Simulation summary

[r2SCAN meta-GGA] yttrium scandium oxide YSc₃O₆ in P2₁/m, no. 11: E_form = -3.83 eV atom⁻¹
[DFT (PBEsol)] RbPt5Ge2 in P4/mmm: E_form = -0.19 eV atom⁻¹
[QSGW with the vertex] BeCdGe₂As₄ in I4̄, no. 82: vertex-corrected QSGW band gap = 1.21 eV, vertex-corrected QSGW direct band gap = 1.28 eV
[r2SCAN meta-GGA] rubidium oxide RbO₃ in P2₁, no. 4 (remark: the magnetic order is undecided): maximum local magnetic moment = 0.30 μB, Js = 0.17 T, energy by which FM order is favored over the best competing order = -1 meV per magnetic atom